Simulation summary

Formula & System & Method & Remark & Zn 1s binding energy shift without final-state effects, relative to the Zn average in the defect-free film [eV] & Initial-state Zn 1s core-level binding energy shift relative to the same atom in the defect-free structure [eV] \\
\hline
amorphous Ga-Zn oxide (Ga:Zn = 5:1) & Zn atom (neighbours O at 1.95, 1.95 and 1.97 Å; H at 1.61 Å; nearest metal Ga at 2.89 Å; 1.61 Å from the defect) at interstitial H (charge -1; as H on metal; nearest metals Zn at 1.6 Å, Ga at 1.7 Å, Ga at 3.0 Å, Ga at 3.1 Å and Ga at 3.6 Å) & r2SCAN & not checked against measurements; a learned potential made the glass; usually not the lowest form at this charge; without the cell's charged background, about 0.2 eV higher per unit of positive charge; with the core hole its sign may differ & 0.15 & 0.32 \\
a-In-Zn-O (cation ratio In:Zn = 1:5) & Zn atom (bonded to 4 O; 3.38 Å from the defect) at an O vacancy holding two H (charge 0; as two H on metals; the missing O was bonded to 2 In and 2 Zn; nearest metals Zn at 2.1 Å, Zn at 2.1 Å, In at 2.2 Å, In at 2.8 Å and Zn at 3.2 Å) & r2SCAN & not checked against measurements; a learned potential made the glass; with the core hole its sign may differ & -0.05 & 0.07 \\
amorphous Ga-Zn oxide (Ga:Zn = 1:5) & Zn atom (bonded to 3 O and 1 H; to 4 O without the defect; 1.68 Å from the defect) at an O vacancy holding one H (charge +1; as H on metal; the missing O was bonded to 1 Ga and 2 Zn; nearest metals Zn at 1.7 Å, Zn at 1.8 Å, Ga at 2.9 Å, Zn at 3.0 Å and Zn at 3.5 Å) & r2SCAN & not checked against measurements; a learned potential made the glass; without the cell's charged background, about 0.2 eV higher per unit of positive charge; with the core hole its sign may differ & 0.76 & 0.31 \\
a-Ga-Zn-O (cation ratio Ga:Zn = 2:1) & Zn atom (bonded to 4 O; 3.00 Å from the defect) at an O vacancy holding one H (charge +1; as H on metal; the missing O was bonded to 2 Ga and 1 Zn; nearest metals Ga at 1.7 Å, Zn at 3.0 Å, Ga at 3.0 Å, Ga at 3.2 Å and Ga at 3.5 Å) & r2SCAN & not checked against measurements; a learned potential made the glass; includes a lasting rearrangement of the glass; without the cell's charged background, about 0.2 eV higher per unit of positive charge; with the core hole its sign may differ & 0.01 & 0.88 \\
a-Ga-Zn-O (cation ratio Ga:Zn = 1:2) & Zn atom (bonded to 3 O; to 4 O without the defect; 2.79 Å from the defect) at an O vacancy (charge +2; the missing O was bonded to 1 Ga and 3 Zn; nearest metals Zn at 2.3 Å, Zn at 2.8 Å, Zn at 3.3 Å, Zn at 3.3 Å and Zn at 3.6 Å) & r2SCAN & not checked against measurements; a learned potential made the glass; includes a lasting rearrangement of the glass; without the cell's charged background, about 0.2 eV higher per unit of positive charge; with the core hole its sign may differ & 0.51 & 0.82 \\
a-Ga-Zn-O (cation ratio Ga:Zn = 1:1) & Zn atom (bonded to 4 O; 3.24 Å from the defect) at interstitial H (charge -1; as a hydroxyl; nearest metals Zn at 2.2 Å, Zn at 2.5 Å, Ga at 2.7 Å, Ga at 2.8 Å and Ga at 3.0 Å) & r2SCAN & not checked against measurements; a learned potential made the glass; metals trap two of the electrons; without the cell's charged background, about 0.2 eV higher per unit of positive charge; with the core hole its sign may differ & -0.02 & 0.08 \\